{"formula": "zinc-blende ZnSe", "case": "complex formed by interstitial H and interstitial H, 0 charge state, point group D2d", "xc": "r²SCAN", "hydrogen–hydrogen bond distance in the defect centre (cell of 64 sites, Brillouin zone sampled at one point) [Å]": 0.744, "net spin magnetic moment [μB]": 0}
{"formula": "wurtzite AlN", "sg": "P63mc, no. 186", "case": "complex formed by C replacing N and C replacing N, charge +3, spin 1/2, about Cs symmetry, nucleus: Al with 3 N at 1.81 to 2.19 Å, 2 C at 1.93 to 2.24 Å and 2 Al at 2.61 Å, 2.24 Å from the atom with the most spin", "xc": "HSE", "remark": "the isotropic part lacks core polarization", "²⁷Al isotropic hyperfine coupling constant [MHz]": 146, "²⁷Al anisotropic hyperfine constant b (A∥ = a + 2b) [MHz]": 15.0}
{"formula": "gallium zinc oxide (amorphous, 5 Ga per 1 Zn)", "case": "O atom (bonded to 2 Ga and 1 Zn; 3.09 Å from the defect) at interstitial H (charge -1; as a hydroxyl; nearest metals Zn at 2.2 Å, Ga at 2.6 Å, Ga at 2.7 Å, Ga at 2.8 Å and Ga at 2.9 Å)", "xc": "HSE06 on r2SCAN geometries", "remark": "such values missed their lab check; a learned potential made the glass; metals trap two of the electrons; includes a lasting rearrangement of the glass", "¹⁷O C_Q [MHz]": 6.00}
{"formula": "zinc-blende ZnS", "sg": "F-43m, no. 216", "case": "Sc replacing Zn", "xc": "r2SCAN with HSE06 band edges", "remark": "a further charge may be stable; this method missed its lab check", "maximum stable charge state, q_max [e]": 1, "lowest stable charge state [e]": 0.00}
{"formula": "bare Co(0001)", "case": "surface Co atom (bonded to 9 Co, and to Cl and W of the adsorbate; 0.1 Å above the adsorbate-free surface's top heavy atom; one of 4 alike) beside reacted WCl6 (split into Cl4W (on Co) and 2 × Cl (on Co)), coverage 1.19 per nm²", "xc": "r2SCAN+rVV10", "remark": "other products may be lower", "shortest Co–Co bond [Å]": 2.42, "maximum Co–Co bond length [Å]": 2.52, "interatomic distance of the Co-Cl bond (substrate to adsorbate) [Å]": 2.49, "interatomic distance of the Co-W bond (substrate to adsorbate) [Å]": 2.92}
{"formula": "diamond cubic Si", "sg": "Fd-3m, no. 227", "case": "complex formed by interstitial Li and substitutional Au, μ_tot(q = +1) = 3 μB, μ_tot(q = 0) = 2 μB", "xc": "HISS", "remark": "the spin is unsure; such values missed their lab check", "classical (Franck-Condon) emission energy for radiative electron capture at charge +1 [eV]": 0.91, "vertical photoionization energy for electron emission from charge state 0 [eV]": 1.14, "vertical emission energy for radiative hole capture at charge state 0 [eV]": 0.28, "vertical photoionization energy for hole emission from charge state +1 [eV]": 0.51}
{"formula": "amorphous SiO2 with 4.1 OH per nm²", "case": "band of the Si-O stretch of OH bonded to Si (mixed with the bend of OH bonded to Si; motion of the slab's own bonds; the higher in wavenumber of 2 such; one mode per cell) at the reacting site before the step O-H* + Hf(NEtMe)4 → O-Hf(NEtMe)3* + HNEtMe, 1.5 nm² cell", "xc": "GGA-PBEsol", "remark": "not checked against measurements; one small patch, and a learned potential made the glass", "infrared band strength per cell for out-of-plane polarisation [km/mol]": 0.0}
{"formula": "perovskite BaTiO3 with 2 Na for Ba and 2 Ta for Ti in 8 formula units", "case": "one quasi-random cell, stress-free, space group Cm", "xc": "r2SCAN+rVV10", "remark": "not checked against measurements", "normalized projection of the VBM onto O atoms": 0.99, "Ti character of the CBM": 0.79, "Ta character of the CBM": 0.14, "O character of the CBM": 0.06}
{"formula": "bare (010) surface of NiSi (space group Pnma, b < a and b < c)", "case": "surface Ni atom (bonded to 4 Si, and to S of the adsorbate; 0.3 Å above the adsorbate-free surface's top heavy atom) beside intact adsorbed BuSH, 0.89 nm⁻² coverage", "xc": "RPBE ΔSCF on r2SCAN+rVV10 geometries", "remark": "its lab check passed, but had no case like this; the thin slab distorts; the surface is metastable, as it has a lower form; its calibration, in a metal, may not carry over; at best metastable, as a reacted form is lower", "E_B(Ni 2p3/2) (E_F = 0, calibrated to one experimental line) [eV]": 853.05}
{"formula": "monoclinic HfO2", "case": "complex formed by W replacing Hf and S replacing O, charge 0, spin 1, on the O site with 3 Hf at a mean 2.08 Å, about C1 symmetry, nucleus: Hf with 6 O at 2.03 to 2.34 Å and 1 S at 2.39 Å, 4.4 Å from the atom with the most spin", "xc": "PBEsol on HSE06 geometries", "remark": "hardly checked against measurements for such a metal; the isotropic part lacks core polarization", "isotropic hyperfine coupling constant of ¹⁷⁷Hf [MHz]": 12.1, "dipolar ¹⁷⁷Hf hyperfine coupling constant T (A∥ = a_iso + 2T) [MHz]": 0.93}
{"formula": "amorphous In-Ga oxide (In:Ga = 3:1)", "case": "In atom (bonded to 5 O; 3.89 Å from the defect) at interstitial H (charge -1; as a hydroxyl; nearest metals Ga at 2.3 Å, In at 2.4 Å, Ga at 2.6 Å, In at 2.6 Å and In at 3.4 Å)", "xc": "LAK on r2SCAN geometries", "remark": "such values missed their lab check, which had only other elements; a learned potential made the glass; it may ionize in a larger cell; metals trap two of the electrons, and in HSE06 such forms are almost never as stable as charge +1", "¹¹⁵In NMR quadrupolar coupling parameter C_Q [MHz]": -108}
{"formula": "AlH3Cl adsorbate on NiAl(100), Al-terminated", "xc": "optB88-vdW//rev-vdW-DF2", "remark": "the same calculation in rev-vdW-DF2 missed its lab check", "formation energy relative to Al(s), HCl(g) and H2(g) [eV]": -3.59}
{"formula": "threefold-coordinated Ge atom bonded to three Si atoms near the interface of strain-relaxed Si0.75Ge0.25(001) with SiO2", "case": "0.5 Å into the Si0.75Ge0.25 from interface 2, total charge 0, reaction: Ge• + HF → Ge-F + H", "xc": "HISS + transition-state theory with a kT/h prefactor", "remark": "one path at one site in one model; the released atom ends up bonded, not free; the products have a lower arrangement; not checked against measurements", "common logarithm of the zero-point-corrected back-reaction rate in s⁻¹ at 125 °C": -5.2, "common logarithm of the zero-point-corrected back-reaction rate in s⁻¹ at 400 °C": 2.4}
{"formula": "BAs", "sg": "F-43m, no. 216", "case": "stretched equally in all directions within (110), thickness unconstrained", "xc": "r²SCAN", "biaxial modulus in the linear elastic regime [GPa]": 365}
{"formula": "polar o-Hf0.5Zr0.5O2 with 6.25% of the cations replaced by Ag and 4.69% of the O sites left vacant as compensation", "case": "unstressed, disorder represented by a single Hf15Zr15Ag2O61 quasirandom cell", "xc": "r2SCAN+rVV10", "effective coordination number of oxygen": 3.3, "average bond distance of O to its bonded neighbors [Å]": 2.130}
{"formula": "•N≡Si2Ga dangling bond with the N replaced by Se, near the interface of Si3N4 on polar-face Al0.25Ga0.75N", "case": "1.3 Å into amorphous Si3N4 from interface 1 (metal-polar Al0.25Ga0.75N(0001)/Si3N4)", "xc": "HISS", "remark": "one site in one model; a metastable level in HSE06; the same calculation in HSE06 missed its lab check", "+1/0 trap level above the Al0.25Ga0.75N valence band edge [eV]": 1.51}
{"formula": "hydroxyl-covered wurtzite-type ZnO(0001) bearing 5.6 bridge-bonded OH groups per square nanometer", "case": "surface Zn atom (bonded to 4 O, and to F of the adsorbate; 1.2 Å below the adsorbate-free surface's top heavy atom) beside intact adsorbed BF3, 0.92 nm⁻² coverage", "xc": "r2SCAN+rVV10", "remark": "the slab has an unscreened polarization field; a bond of the surface opens", "shortest Zn–O bond [Å]": 1.98, "longest Zn–O bond [Å]": 2.18, "interatomic distance of the Zn-F bond (substrate to adsorbate) [Å]": 2.18}
{"formula": "NbSi2", "sg": "P6222, no. 180", "case": "Ag replacing Nb", "xc": "optB86b-vdW on r2SCAN geometries", "remark": "not checked against measurements", "solution energy of Ag relative to bulk Ag and bulk Nb [eV]": 3.65}
{"formula": "an O vacancy near the interface of Al2SiO5 on GaN(0001)", "case": "3.3 Å into the amorphous Al2SiO5 from interface 2, the N face, (000-1), of GaN against Al2SiO5, at a site bonded to 1 Al + 1 Si, Fermi level at the VBM of GaN, against O2 molecules", "xc": "HSE", "remark": "one site in one model; not checked against measurements", "formation energy (q = 0) [eV]": 5.82}
{"formula": "substrate-free ZrO2 film with a thickness of 8 cation layers, cut parallel to the (011) plane of the polar Pca21 crystal", "case": "polar c axis, -3% in-plane biaxial strain, unpassivated", "xc": "one-shot HSE06 on r2SCAN+rVV10 orbitals and geometries", "remark": "not checked against measurements; includes the effect of the field from its faces' net charge; it may have no barrier to the lower form; only metastable", "surface excess energy per unit area, averaged over both sides and referenced to the equally strained crystal [J m⁻²]": 1.894, "formation energy from unstrained monoclinic (P21/c) bulk [meV per cation]": 655.1}
{"formula": "Er-substituted Pbca HfO2 (antipolar orthorhombic), Er/(all cations) = 6.25%, compensating O vacancy site fraction = 1.56%", "case": "epitaxial constraint: polar phase (111), biaxial strain +2%, orientation of lowest energy for this phase, 1 SQS, Hf30Er2O63", "xc": "LDA", "remark": "not checked against measurements", "total energy difference with respect to the Pca2_1 ferroelectric film [meV per formula unit]": -7.4}
{"formula": "Cl segregant at the O-terminated Rh(111)/SiO2(0001) coincidence interface (SiO2 as α-quartz)", "case": "most stable interstitial site that displaces no host atom, one solute atom per 0.81 nm², matched at 13:4 surface cells, rotated by 13.9°, SiO2 strained by -1.5% and -1.5%", "xc": "r²SCAN", "remark": "not checked against measurements; an idealized interface, with no sites tried inside the SiO2; a lower, rearranged form isn't counted", "solute binding energy relative to a substitutional site in bulk Rh, negative if bound [eV]": -2.44}
{"formula": "pristine Mo(110) slab", "case": "band of the Mo-C stretch of C bonded to three Mo and O (one mode per cell) at the reacting site after the step Ru(dmbd)(CO)3 → Ru(dmbd)(CO)2* + CO* (dmbd = 2,3-dimethylbutadiene), in-plane cell area of 1.1 nm²", "xc": "rev-vdW-DF2", "remark": "the product may have lower forms", "mean bond length ⟨r⟩ of the stretching bonds [Å]": 2.167}
{"formula": "glassy Zr2Al2O7", "case": "one Ne atom, guest stationary in the most stable position of one cell, its centre 2.26 Å from the nearest atom of the empty glass, nearest guest–host pair Ne–O at 2.45 Å", "xc": "r2SCAN+rVV10", "remark": "a learned potential made the glass", "largest harmonic wavenumber of the guest species with the host immobilized [1/cm]": 200, "guest harm. vib. freq. (2nd highest, glass fixed) [1/cm]": 180, "3rd largest harmonic wavenumber of the guest species with the host immobilized [1/cm]": 150}